Within r2SCAN, S4SnY5 (I4/m) is found to have a mean atoms-in-molecules (AIM) basin volume for Y of 15.8 Å³, a mean atoms-in-molecules (AIM) basin volume for Sn of 37.7 Å³ and a mean atoms-in-molecules (AIM) basin volume for S of 28.4 Å³.
Within r2SCAN, CuNi (Pmmn) is found to have a mean atoms-in-molecules (AIM) basin volume for Ni of 11.1 Å³ and a mean atoms-in-molecules (AIM) basin volume for Cu of 10.8 Å³.
BiGe4Ni2Y4 (C2/m) was studied in r2SCAN, where its mean atoms-in-molecules (AIM) basin volume for Y equals 16.2 Å³, its mean atoms-in-molecules (AIM) basin volume for Ni equals 15.6 Å³, its mean atoms-in-molecules (AIM) basin volume for Ge equals 23.9 Å³ and its mean atoms-in-molecules (AIM) basin volume for Bi equals 33.3 Å³.
Within r²SCAN+rVV10, SSb2 (P-3m1) is found to have a mean atoms-in-molecules (AIM) basin volume for Sb of 27.9 Å³ and a mean atoms-in-molecules (AIM) basin volume for S of 26.4 Å³.
Within r2SCAN, Au2CeNaP2 (P-3m1) is found to have a mean atoms-in-molecules (AIM) basin volume for Na of 9.2 Å³, a mean atoms-in-molecules (AIM) basin volume for Ce of 19.7 Å³, a mean atoms-in-molecules (AIM) basin volume for Au of 25.9 Å³ and a mean atoms-in-molecules (AIM) basin volume for P of 23.0 Å³.
Sr5Mg4Ga (P4/mmm) was studied in r2SCAN, where its mean atoms-in-molecules (AIM) basin volume for Sr equals 24.6 Å³, its mean atoms-in-molecules (AIM) basin volume for Mg equals 46.1 Å³ and its mean atoms-in-molecules (AIM) basin volume for Ga equals 43.4 Å³.
Within r2SCAN, Ga16Rh3Y4 (P4/mmm) is found to have a mean atoms-in-molecules (AIM) basin volume for Y of 15.3 Å³, a mean atoms-in-molecules (AIM) basin volume for Rh of 20.0 Å³ and a mean atoms-in-molecules (AIM) basin volume for Ga of 18.2 Å³.
Pd6Pt5Zr (Immm) was studied in r2SCAN, where its mean atoms-in-molecules (AIM) basin volume for Zr equals 11.6 Å³, its mean atoms-in-molecules (AIM) basin volume for Pd equals 14.7 Å³ and its mean atoms-in-molecules (AIM) basin volume for Pt equals 17.1 Å³.
Ge6Ru6Sc (P6/mmm) was studied in r2SCAN, where its mean atoms-in-molecules (AIM) basin volume for Sc equals 11.4 Å³, its mean atoms-in-molecules (AIM) basin volume for Ru equals 16.3 Å³ and its mean atoms-in-molecules (AIM) basin volume for Ge equals 15.3 Å³.
Within r2SCAN, YSc2MgC (P4/mmm) is found to have a mean atoms-in-molecules (AIM) basin volume for Y of 19.3 Å³, a mean atoms-in-molecules (AIM) basin volume for Sc of 14.7 Å³, a mean atoms-in-molecules (AIM) basin volume for Mg of 36.9 Å³ and a mean atoms-in-molecules (AIM) basin volume for C of 20.8 Å³.
Within r²SCAN+U+rVV10, Cl5MnRbSr (C2/c) is found to have a mean atoms-in-molecules (AIM) basin volume for Rb of 29.5 Å³, a mean atoms-in-molecules (AIM) basin volume for Sr of 18.8 Å³, a mean atoms-in-molecules (AIM) basin volume for Mn of 14.4 Å³ and a mean atoms-in-molecules (AIM) basin volume for Cl of 37.7 Å³.
GeN2Sr (C2/c) was studied in r2SCAN, where its mean atoms-in-molecules (AIM) basin volume for Sr equals 16.2 Å³, its mean atoms-in-molecules (AIM) basin volume for Ge equals 9.1 Å³ and its mean atoms-in-molecules (AIM) basin volume for N equals 15.6 Å³.
Within r²SCAN+U, CoCrO6Pa (P-1) is found to have a mean atoms-in-molecules (AIM) basin volume for Co of 9.4 Å³, a mean atoms-in-molecules (AIM) basin volume for Cr of 6.9 Å³, a mean atoms-in-molecules (AIM) basin volume for Pa of 15.4 Å³ and a mean atoms-in-molecules (AIM) basin volume for O of 13.1 Å³.
Within r2SCAN, BiCo13La6 (I4/mcm) is found to have a mean atoms-in-molecules (AIM) basin volume for La of 26.5 Å³, a mean atoms-in-molecules (AIM) basin volume for Co of 13.9 Å³ and a mean atoms-in-molecules (AIM) basin volume for Bi of 43.1 Å³.
Br7Fe2Tl2 (Cm) was studied in r²SCAN+U+rVV10, where its mean atoms-in-molecules (AIM) basin volume for Tl equals 32.6 Å³, its mean atoms-in-molecules (AIM) basin volume for Fe equals 15.0 Å³ and its mean atoms-in-molecules (AIM) basin volume for Br equals 39.1 Å³.
SbSnY2 (Cmcm) was studied in r²SCAN+rVV10, where its mean atoms-in-molecules (AIM) basin volume for Y equals 17.4 Å³, its mean atoms-in-molecules (AIM) basin volume for Sn equals 36.7 Å³ and its mean atoms-in-molecules (AIM) basin volume for Sb equals 42.4 Å³.
Within r2SCAN, Co6Ge2Si (Amm2) is found to have a mean atoms-in-molecules (AIM) basin volume for Co of 10.9 Å³, a mean atoms-in-molecules (AIM) basin volume for Ge of 13.2 Å³ and a mean atoms-in-molecules (AIM) basin volume for Si of 10.3 Å³.
Within r2SCAN, Mg2WCo5B2 (P4/mbm) is found to have a mean atoms-in-molecules (AIM) basin volume for Mg of 5.1 Å³, a mean atoms-in-molecules (AIM) basin volume for W of 15.8 Å³, a mean atoms-in-molecules (AIM) basin volume for Co of 13.5 Å³ and a mean atoms-in-molecules (AIM) basin volume for B of 8.4 Å³.
AsCu6Se2 (C2/c) was studied in r2SCAN, where its mean atoms-in-molecules (AIM) basin volume for Cu equals 13.0 Å³, its mean atoms-in-molecules (AIM) basin volume for As equals 19.0 Å³ and its mean atoms-in-molecules (AIM) basin volume for Se equals 23.7 Å³.
Within r2SCAN, Cu3InSr2 (Fmmm) is found to have a mean atoms-in-molecules (AIM) basin volume for Sr of 20.9 Å³, a mean atoms-in-molecules (AIM) basin volume for Cu of 24.6 Å³ and a mean atoms-in-molecules (AIM) basin volume for In of 34.0 Å³.
Mg2Na3O6Tc (C2/m) was studied in r2SCAN, where its mean atoms-in-molecules (AIM) basin volume for Na equals 7.6 Å³, its mean atoms-in-molecules (AIM) basin volume for Mg equals 4.6 Å³, its mean atoms-in-molecules (AIM) basin volume for Tc equals 9.8 Å³ and its mean atoms-in-molecules (AIM) basin volume for O equals 14.4 Å³.
Within r2SCAN, Ge2Sr (R-3m) is found to have a mean atoms-in-molecules (AIM) basin volume for Sr of 20.8 Å³ and a mean atoms-in-molecules (AIM) basin volume for Ge of 29.4 Å³.
Al4PtSc5 (P4/mmm) was studied in r2SCAN, where its mean atoms-in-molecules (AIM) basin volume for Sc equals 12.0 Å³, its mean atoms-in-molecules (AIM) basin volume for Pt equals 27.6 Å³ and its mean atoms-in-molecules (AIM) basin volume for Al equals 25.2 Å³.
Within r²SCAN+U, ZnCo(PO4)(OH) (P-1) is found to have a mean atoms-in-molecules (AIM) basin volume for Zn of 11.2 Å³, a mean atoms-in-molecules (AIM) basin volume for Co of 9.3 Å³, a mean atoms-in-molecules (AIM) basin volume for H of 2.0 Å³, a mean atoms-in-molecules (AIM) basin volume for P of 2.8 Å³ and a mean atoms-in-molecules (AIM) basin volume for O of 15.3 Å³.
Mn2S4Sr (Fdd2) was studied in r2SCAN, where its mean atoms-in-molecules (AIM) basin volume for Sr equals 18.2 Å³, its mean atoms-in-molecules (AIM) basin volume for Mn equals 11.7 Å³ and its mean atoms-in-molecules (AIM) basin volume for S equals 28.2 Å³.
Within r2SCAN, AlAu6Ba2Mg (R-3m) is found to have a mean atoms-in-molecules (AIM) basin volume for Ba of 28.8 Å³, a mean atoms-in-molecules (AIM) basin volume for Mg of 6.3 Å³, a mean atoms-in-molecules (AIM) basin volume for Au of 30.1 Å³ and a mean atoms-in-molecules (AIM) basin volume for Al of 6.4 Å³.
La4SiSnTe2 (P2/m) was studied in r²SCAN+rVV10, where its mean atoms-in-molecules (AIM) basin volume for La equals 24.7 Å³, its mean atoms-in-molecules (AIM) basin volume for Sn equals 43.7 Å³, its mean atoms-in-molecules (AIM) basin volume for Si equals 38.9 Å³ and its mean atoms-in-molecules (AIM) basin volume for Te equals 44.1 Å³.
Within r²SCAN+rVV10, CaSn2I6 (R-3m) is found to have a mean atoms-in-molecules (AIM) basin volume for Ca of 14.5 Å³, a mean atoms-in-molecules (AIM) basin volume for Sn of 25.1 Å³ and a mean atoms-in-molecules (AIM) basin volume for I of 49.7 Å³.
Within r2SCAN, HfNi2Si (P63/mmc) is found to have a mean atoms-in-molecules (AIM) basin volume for Ni of 13.5 Å³, a mean atoms-in-molecules (AIM) basin volume for Hf of 12.7 Å³ and a mean atoms-in-molecules (AIM) basin volume for Si of 14.1 Å³.
Within r2SCAN, CaPd2AsP (I4/mmm) is found to have a mean atoms-in-molecules (AIM) basin volume for Ca of 13.5 Å³, a mean atoms-in-molecules (AIM) basin volume for Pd of 19.2 Å³, a mean atoms-in-molecules (AIM) basin volume for As of 19.7 Å³ and a mean atoms-in-molecules (AIM) basin volume for P of 18.5 Å³.
Within r2SCAN, Mn2Pd3Au3 (Immm) is found to have a mean atoms-in-molecules (AIM) basin volume for Mn of 10.8 Å³, a mean atoms-in-molecules (AIM) basin volume for Pd of 16.7 Å³ and a mean atoms-in-molecules (AIM) basin volume for Au of 18.7 Å³.
C10H14 (P21/c) was studied in r²SCAN+rVV10, where its mean atoms-in-molecules (AIM) basin volume for C equals 11.3 Å³ and its mean atoms-in-molecules (AIM) basin volume for H equals 6.6 Å³.